With DFT (PBEsol), we obtain for rhombohedral Br2 I1 K1 (No. 166) (remark: doubtful) a hole mass (harmonic mean over directions) of 1.837 m_e.

Calculations on BaSbAsO6 (P312) with DFT (LDA) (remark: doubtful) yield a hole mass (harmonic mean over directions) of 2.832 m_e.

Calculations on CsKBi2O4 (C2) with DFT (LDA) yield a hole mass (harmonic mean over directions) of 1.533 m_e.

Calculations on rhombohedral ordered Mg₀.₄Zn₀.₆O (No. 160) with DFT (PBEsol) yield a hole mass (harmonic mean over directions) of 0.799 m_e, a shear modulus (Hill average) of 41.96 GPa, a Young's modulus (Hill average) of 114.0 GPa, an elastic constant C11 of 212.9 GPa and an elastic constant C12 of 105.8 GPa.

Calculations on monoclinic Mg2 S1 Se2 Te3 Zn4 (No. 6) with r2SCAN-L (remark: doubtful) yield a hole mass (harmonic mean over directions) of 0.345 m_e.

With DFT (PBEsol), we obtain for CsTaTeO6 (P312) a hole mass (harmonic mean over directions) of 1.767 m_e, a shear modulus (Hill average) of 21.54 GPa, a Young's modulus (Hill average) of 56.77 GPa, an elastic constant C11 of 148.8 GPa and an elastic constant C12 of 85.32 GPa.

With DFT (r2SCAN), we obtain for rhombohedral Al1 F6 Rh1 (No. 148) (remark: doubtful) a hole mass (harmonic mean over directions) of 6.221 m_e.

With DFT (PBEsol), we obtain for Au2Al2SeS3 (C2) a hole mass (harmonic mean over directions) of 0.635 m_e, a shear modulus (Hill average) of 18.99 GPa, a Young's modulus (Hill average) of 50.72 GPa, a Poisson's ratio (Hill average) of 0.336 and a longitudinal speed of sound in a polycrystal of 3.517 km/s.